Computed values

Calculations on CaCu3Ni4O12 in Im-3, #204 with r2SCAN+U yield a C_abs/V of a small sphere in water (400–700 nm) of 21 μm²/μm³ and a C_abs/V of a small sphere in water (700–1350 nm) of 11 μm²/μm³. With r2SCAN meta-GGA, we obtain for ScAu2Ga in P63/mmc a C_abs/V of a small sphere in water (400–700 nm) of 15 μm²/μm³ and a C_abs/V of a small sphere in water (700–1350 nm) of 6.4 μm²/μm³. Calculations on Ti3CoAl2C in Fd-3m, #227 with r2SCAN meta-GGA yield a C_abs/V of a small sphere in water (400–700 nm) of 15 μm²/μm³ and a C_abs/V of a small sphere in water (700–1350 nm) of 5.1 μm²/μm³. With r2SCAN meta-GGA, we obtain for PdAgAuSn2 in P4/nmm, #129 a C_abs/V of a small sphere in water (400–700 nm) of 13 μm²/μm³ and a C_abs/V of a small sphere in water (700–1350 nm) of 2.9 μm²/μm³.